DFT results

Q: What does transition-state theory with Eckart tunneling on r²SCAN-D4//ωB97X-D3(BJ) give for the gas-phase reaction of Rh(CH2CHCH2)(CO) with H2O giving the oxidative-addition product RhH(CH2CHCH2)(OH)(CO) (remark: the same calculation in ωB97M-V missed its lab check on rates; may be far slower at low pressure)?
A: The log₁₀ of the second-order rate constant (cm³ molecule⁻¹ s⁻¹) in the infinite-pressure limit at 100 °C is -16.3, the log₁₀ of the second-order rate constant (cm³ molecule⁻¹ s⁻¹) in the infinite-pressure limit at 200 °C is -15.8, the log₁₀ of the second-order rate constant (cm³ molecule⁻¹ s⁻¹) in the infinite-pressure limit at 300 °C is -15.4 and the log₁₀ of the second-order rate constant (cm³ molecule⁻¹ s⁻¹) in the infinite-pressure limit at 400 °C is -15.1.

Q: What does r2SCAN meta-GGA give for silicon carbide in F-43m, cubic (in tension along [110], other stresses relaxed)?
A: The elastic strain energy per atom under a tensile strain of 30% is 744.1 meV atom⁻¹, the elastic strain energy per atom under a tensile strain of 32.5% is 825.2 meV atom⁻¹, the elastic strain energy per atom under a tensile strain of 35% is 904.7 meV atom⁻¹ and the elastic strain energy per atom under a tensile strain of 37.5% is 982.1 meV atom⁻¹.

Task: estimate the rev-vdW-DF2 result for SiCl2OH adsorbate on the silicon-terminated (112) face of tetragonal-phase MoSi2.
Answer: shortest adsorbate-to-substrate O–Si bond distance 1.84 Å, shortest adsorbate-to-substrate Si–Mo bond distance 2.48 Å, shortest Si_ads–Si_surf distance 2.66 Å, intramolecular O–H bond length of the adsorbed species 0.98 Å, intramolecular O–Si bond length of the adsorbed species 1.83 Å and intramolecular Si–Cl bond length of the adsorbed species 2.10 Å

Task: estimate the harmonic transition-state theory on RPBE//rev-vdW-DF2 result for the reaction Mo(PF2)2(PF3)* → Mo(PF2)2* + PF3* on Mo(110) (remark: a ligand is bound by another atom than usual; the saddle is mainly another motion than the bond's breaking; a reactant or product has no intact minimum; further bonds break past the saddle).
Answer: log10(kf/s⁻¹) at 200 °C 12.1, log10(kf/s⁻¹) at 300 °C 12.2 and log10(kf/s⁻¹) at 400 °C 12.3

Task: estimate the r²SCAN on r²SCAN+rVV10 geometries result for the reaction Si-C + HCl → Si-Cl + H-C of one molecule with one Si-C bond in a-SiCN:H with 39 at.% H (modeled as Si36N22C28H54) (mean over 3 typical bonds) (remark: the same calculation in r2SCAN+rVV10 missed its lab check on reaction energies; the glass is a bond-switching model; many such bonds gave no path).
Answer: reaction energy relative to the gas-phase molecule and the pristine glass (negative = exothermic) 0.64 eV

Task: estimate the optB88-vdW//rev-vdW-DF2 result for an adlayer of atomic Si on Si/Ti-terminated C54-TiSi2(131) (axes a < b < c) (1.11 nm² cell) (remark: not checked against measurements; the surface itself rearranges; at best metastable in rev-vdW-DF2).
Answer: mean energy of formation per adsorbate from SiH4(g) and H2(g) at 18.1 per nm² 0.07 eV

Q: What does LDA on r²SCAN+rVV10 geometries give for a shorted thin-film capacitor of wurtzite-structured Al0.67Sc0.33N(0001) with N-terminated TaN(111) as top and bottom electrodes (8 cation planes thick, ordered alloy with zigzag chains of the rarer cation, rock-salt TaN strained to fit the film, abrupt single-domain model) (remark: the same calculation in HSE06 missed its lab check; the electrode is strained by up to 5.4%; an electrode reconstructed)?
A: The n-type SBH (polarization away from the interface) is 1.12 eV, the Φn (P pointing toward the interface) is 1.05 eV, the φBp at the interface where P points from the electrode into the film is 1.68 eV and the hole Schottky barrier height with polarization pointing toward the interface is 1.75 eV.

Q: What does TASK on r²SCAN geometries give for heavily Ge-doped GaN (P6₃mc) at a doping level of 6.1×10²⁰ cm⁻³ (1.39% of Ga replaced) (periodic array of neutral dopants, at the undoped r2SCAN lattice, no spin-orbit coupling) (remark: not checked against measurements)?
A: The rms electron–impurity matrix element times supercell volume at momentum transfer 0.40 Å⁻¹, 0.65 eV from the band edge is 120 eV Å³.

Task: estimate the rev-vdW-DF2 result for SiHI2 adsorbed on Si-terminated PtSi(011) (axes b < a < c) precovered with 3.8 CH2CHCH2 per nm² (1.58 nm² cell).
Answer: shortest Si_ads–Si_surf distance 2.37 Å, longest iodine-silicon bond length in the adsorbate 2.50 Å and intramolecular Si–H bond length of the adsorbed species 1.49 Å

Task: estimate the CCSD(T)//ωB97X-D3(BJ) result for the gas-phase dissociative ionization e⁻ + AlF2I → AlF2⁺ + I + 2 e⁻ (remark: not checked against measurements).
Answer: 0 K thermochemical threshold energy 12.08 eV

Q: What does ωB97M-V//r²SCAN+rVV10 give for the reaction N-H* + HfCp(NMe2)3 → N-Hf(NMe2)3* + CpH (HfCp(NMe2)3 = (cyclopentadienyl)tris(dimethylamido)hafnium) on AlN(0001) with every outermost Al atom capped, 75% by NH2 and 25% by NH3 (1.00 nm² cell) (remark: not checked against measurements; other bonds change too; the gaseous product is hardly bound there; the polar slab has an unscreened field)?
A: The reaction energy to the adsorbed products, relative to the separated reactants is 0.50 eV.

Q: What does ωB97M-V//r²SCAN+rVV10 give for the reaction O-H* + HfCp2Cl2 → O-Hf(C5H5)Cl2* + CpH (HfCp2Cl2 = dichlorobis(cyclopentadienyl)hafnium) on a-Al2O3 with a surface OH coverage of 7.2 per nm² (1.11 nm² cell) (remark: not checked against measurements; one patch of a glass that a learned potential made; the slab has a lower form)?
A: The reaction energy to the adsorbed products, relative to the separated reactants is -1.35 eV, the overall energy change of reaction from isolated reactants to isolated products is -0.73 eV and the by-product desorption energy is 0.62 eV.